Simulation summary

LuSi [Cmcm]
functional: r2SCAN
remark: not checked against measurements
Schottky defect formation energy per formula unit (defects far apart): 4.22 eV
antisite pair formation energy (defects far apart): 7.46 eV
Lu Frenkel pair formation energy (defects far apart): 8.88 eV
Si Frenkel pair formation energy (defects far apart): 5.62 eV

Ni2Al3 [P-3m1]
functional: r2SCAN
remark: not checked against measurements
Schottky defect formation energy per formula unit (defects far apart): 10.70 eV
antisite pair formation energy (defects far apart): 3.18 eV
Ni Frenkel pair formation energy (defects far apart): 1.39 eV
Al Frenkel pair formation energy (defects far apart): 3.61 eV

Al2La [Fd-3m]
functional: RPBE
remark: not checked against measurements
Schottky defect formation energy per formula unit (defects far apart): 3.82 eV
antisite pair formation energy (defects far apart): 3.30 eV
Al Frenkel pair formation energy (defects far apart): 4.12 eV
La Frenkel pair formation energy (defects far apart): 6.79 eV

Pd2Si [P-62m]
functional: PBEsol
remark: not checked against measurements; the crystal distorts easily, so it may depend on the cell
Schottky defect formation energy per formula unit (defects far apart): 3.97 eV
antisite pair formation energy (defects far apart): 3.86 eV
Pd Frenkel pair formation energy (defects far apart): 1.99 eV

NiAl [Pm-3m]
functional: r2SCAN
remark: not checked against measurements
Schottky defect formation energy per formula unit (defects far apart): 2.48 eV
antisite pair formation energy (defects far apart): 2.86 eV
Ni Frenkel pair formation energy (defects far apart): 4.73 eV
Al Frenkel pair formation energy (defects far apart): 7.73 eV

OsSi [Pm-3m]
functional: PBEsol
remark: not checked against measurements; uses lower magnetic states in which it wasn't relaxed
Schottky defect formation energy per formula unit (defects far apart): 2.38 eV
antisite pair formation energy (defects far apart): 6.90 eV
Os Frenkel pair formation energy (defects far apart): 9.79 eV
Si Frenkel pair formation energy (defects far apart): 7.93 eV

Al3V [I4/mmm], D0_22 structure
functional: PBEsol
remark: not checked against measurements
Schottky defect formation energy per formula unit (defects far apart): 6.74 eV
antisite pair formation energy (defects far apart): 3.15 eV
Al Frenkel pair formation energy (defects far apart): 6.82 eV
V Frenkel pair formation energy (defects far apart): 6.02 eV

AuAl2 [Fm-3m]
functional: r2SCAN
remark: not checked against measurements
Schottky defect formation energy per formula unit (defects far apart): 5.34 eV
antisite pair formation energy (defects far apart): 2.82 eV
Au Frenkel pair formation energy (defects far apart): 3.70 eV
Al Frenkel pair formation energy (defects far apart): 3.06 eV

AuAl [P2_1/m], angle between the a and c axes of 92°
functional: PBEsol
remark: not checked against measurements
Schottky defect formation energy per formula unit (defects far apart): 1.82 eV
antisite pair formation energy (defects far apart): 1.93 eV
Au Frenkel pair formation energy (defects far apart): 2.56 eV
Al Frenkel pair formation energy (defects far apart): 2.88 eV

Hf2Si [I4/mcm]
functional: r2SCAN
remark: not checked against measurements
Schottky defect formation energy per formula unit (defects far apart): 10.79 eV
antisite pair formation energy (defects far apart): 6.62 eV
Hf Frenkel pair formation energy (defects far apart): 11.65 eV
Si Frenkel pair formation energy (defects far apart): 7.42 eV

CoSi [P213]
functional: r2SCAN
remark: not checked against measurements
Schottky defect formation energy per formula unit (defects far apart): 2.47 eV
antisite pair formation energy (defects far apart): 4.96 eV
Co Frenkel pair formation energy (defects far apart): 5.57 eV
Si Frenkel pair formation energy (defects far apart): 8.36 eV

TiSi2 [Cmcm]
functional: PBEsol
remark: not checked against measurements
Schottky defect formation energy per formula unit (defects far apart): 3.14 eV
antisite pair formation energy (defects far apart): 4.85 eV
Ti Frenkel pair formation energy (defects far apart): 6.84 eV
Si Frenkel pair formation energy (defects far apart): 5.41 eV